DFT-r2SCAN run on PtCuZn (I4mm) finished: average DOS within approximately ±0.2 eV of the Fermi level = 0.240 states/eV per atom, average Fermi velocity = 9.286 10⁵ m/s, direction-averaged Drude plasma frequency = 6.793 eV, ab-plane unscreened plasma frequency = 6.466 eV, Drude plasma energy ħω_p along the c axis = 7.403 eV, mean ρ_0 × λ over crystal directions = 10.91 10⁻¹⁶ Ω m²
r2SCAN-L run on Ag2CuSiTe4 (I-42m), ε = +3% along [001], all other strain components zero finished: average DOS within approximately ±0.2 eV of the Fermi level = 0.528 states/eV per atom
r2SCAN+SOC run on Zn2Sn2AsBiSb2 (C2) finished: average DOS within approximately ±0.2 eV of the Fermi level = 0.022 states/eV per atom
HISS run on PtRh2 (Cmcm) finished: average DOS within approximately ±0.2 eV of the Fermi level = 0.995 states/eV per atom
DFT (LDA) run on Mg5Ni (P4/mmm) finished: average DOS within approximately ±0.2 eV of the Fermi level = 0.442 states/eV per atom
HISS run on MoRh2Cu (Pmmm) finished: average DOS within approximately ±0.2 eV of the Fermi level = 0.386 states/eV per atom, average Fermi velocity = 7.856 10⁵ m/s
DFT-PBEsol run on Ir2PdGa3 (P4/mmm), applied [100]–[001] shear of +4.5% finished: average DOS within approximately ±0.2 eV of the Fermi level = 0.239 states/eV per atom, strain energy = 4.471 meV/atom, shearing stress = 2.484 GPa
DFT-HSE06 run on MnIr3 (Pm-3m) finished: average DOS within approximately ±0.2 eV of the Fermi level = 0.740 states/eV per atom, spin polarisation in the vicinity of the Fermi level = 40.34 %, max. atomic spin moment m_s = 4.055 μB
DFT (LDA) run on RuCo2GeSi2 (P4mm) finished: average DOS within approximately ±0.2 eV of the Fermi level = 0.610 states/eV per atom, max. atomic spin moment m_s = 0.000 μB, spin polarisation in the vicinity of the Fermi level = -10.18 %
DFT-HSE06 run on YMg5 (P6/mmm) finished: average DOS within approximately ±0.2 eV of the Fermi level = 0.451 states/eV per atom
DFT-PBEsol run on SrGa3Si (I4mm), using the SrAl3Si cell parameters (remark: doubtful) finished: average DOS within approximately ±0.2 eV of the Fermi level = 0.327 states/eV per atom
rVV10 run on 2H-TaS2 (P63/mmc), -1.5% biaxial strain in the (0001) plane finished: average DOS within approximately ±0.2 eV of the Fermi level = 0.789 states/eV per atom, strain energy = 7.058 meV/atom, mean in-plane stress (negative in compression) = -3.953 GPa